| crystal | case | functional | remark | XPS chemical shift of Zr 3d5/2 from the substrate component [eV] | Zr 3d5/2 CLS in the initial-state approximation, relative to the substrate peak [eV] | relaxation contribution to the Zr 3d5/2 chemical shift with respect to the substrate peak [eV] |
|---|---|---|---|---|---|---|
| hydroxylated (-111) surface of monoclinic ZrO2 with 4.5 bridging OH groups per nm² | surface Zr atom (bonded to 6 O, and to N of the adsorbate; 1.5 Å below the adsorbate-free surface's top heavy atom; one of 2 alike) beside the adsorbed product of the step O-Zr(NMe2)3* + O3 → O-Zr(NMe2)2(NMeCH2-OOOH)* (earlier: Zr(NMe2)4 binds at O-H and loses NMe2 as HNMe2), adsorbed at an areal density of 0.75/nm² | r2SCAN ΔSCF on r2SCAN+rVV10 geometries | its lab check passed, but had no case like this; the product may have lower forms; less sure for a transition metal in a compound | -0.07 | -0.07 | 0.00 |